Simulation summary

Compound & Symmetry & System & Functional & Remark & Result \\
\hline
amorphous In-Zn mixed oxide with a molar In-to-Zn ratio of 1:1 & - & Zn atom (bonded to 4 O; 2.36 Å from the defect) at interstitial H (charge -1; as a hydroxyl; nearest metals Zn at 2.4 Å, Zn at 2.4 Å, Zn at 2.5 Å, In at 2.7 Å and In at 3.0 Å) & r2SCAN & not checked against measurements; a learned potential made the glass; it may ionize in a larger cell; metals trap two of the electrons, and in HSE06 such forms are almost never as stable as charge +1; without the cell's charged background, about 0.2 eV higher per unit of positive charge; with the core hole its sign may differ & Zn 1s binding energy shift in the initial-state approximation, relative to the Zn mean in the pristine film -0.22 eV; defect-induced initial-state shift in the Zn 1s binding energy of the same atom -0.05 eV \\
3C-SiC & - & $\mathrm{Ni_{Si}}$ center, N↑ − N↓ equivalent to 2 μB at q = 0 and 3 μB at q = -1 & HSE06 + one-dimensional multiphonon theory & from an extrapolated curve; other routes probably dominate; such values missed their lab check badly, and real capture can be far faster & direct non-radiative multiphonon capture cross-section for holes at 300 K, defect initially in charge state -1 2.3e-16 cm²; direct non-radiative multiphonon capture cross-section for holes at 150 K, defect initially in charge state -1 3.4e-16 cm²; direct non-radiative multiphonon capture cross-section for holes at 450 K, defect initially in charge state -1 2.5e-16 cm²; direct multiphonon hole capture coefficient at 300 K for the defect in charge state -1 2e-09 cm³/s; E$_a$(σ$_p$) near 300 K, q = -1 before capture 0.00 eV \\
YAl$_2$ & Fd$\bar{3}$m & $\mathrm{V_{Y}}$ center & r2SCAN & this method missed its lab check on diffusion in compounds & defect formation energy (effective), E$_f$^eff, for the on-stoichiometry crystal at 300 °C 1.68 eV \\
interstitial hydrogen in low-density amorphous InGaZnO$_4$ (5.53 g/cm³) & - & q = -1, H attached to an O that binds Zn at 1.91 Å and 1.97 Å, with the second-nearest O 1.59 Å from H & r2SCAN & a learned potential made the glass; this method's wavenumbers just missed their lab check & O-H stretching mode frequency (harmonic) 2978 1/cm; bond length d(O-H) 1.002 angstrom; QTAIM charge of H 0.63 e \\